Computed values

| Compound | Case | Functional | Remark | Result |
|---|---|---|---|---|
| α-cristobalite SiO<sub>2</sub>(101) surface with 4.9 single silanol groups per nm² | band of the Si-O stretch of OH bonded to Si and Zr (one mode per cell) at the reacting site before the step Zr-O-H* + HfCl4 → Zr-O-HfCl3* + HCl (earlier: ZrCl4 binds at O-H and loses Cl as HCl, then H2O replaces the grafted group's Cl with OH, releasing HCl (three times)), cell area 1.6 nm² | r2SCAN+rVV10 | - | average bond length for the stretching mode 1.665 angstrom; Cartesian harmonic force constant k coupling the two atoms along their bond 20.4 eV/Å² |
| amorphous InGaZnO<sub>4</sub> with a surface OH density of 6.9 nm⁻² | band of the symmetric Si-O stretch of O bonded to Ga and Si (mixed with the Ga-O stretch of O bonded to Ga and Si; one mode per cell) at the reacting site after the step O-H* + O-SiH2(NHtBu)* → (O)2SiH2* + tBuNH2 (earlier: SiH2(NHtBu)2 binds at O-H and loses NHtBu as tBuNH2), cell area 1.2 nm² | GGA-PBEsol | one small patch, and a learned potential made the glass; the product may have lower forms | average bond length for the stretching mode 1.639 angstrom |
| hydroxylated monoclinic HfO<sub>2</sub>(-111) with terminal and bridging OH densities of 2.3 and 2.3 nm⁻² respectively | band of the O-H stretch of hydrogen-bonded OH bonded to two Hf (one mode per cell) at the reacting site after the step O-H* + HfCp2Cl2 → O-Hf(C5H5)2Cl* + HCl, cell area 1.3 nm² | rev-vdW-DF2 | the product may have lower forms | average bond length for the stretching mode 0.994 angstrom |